Computed values

With GGA-PBE, we obtain for LaCuZr2O6 (P4/mmm) a mass per unit volume of 5.714 g/cm^3, an average nearest-neighbor distance of 2.220 angstrom, an a-axis length of 4.073 angstrom, a c lattice constant of 8.423 angstrom and a mean distance between the zirconium site and the 6 closest atoms of 2.079 angstrom.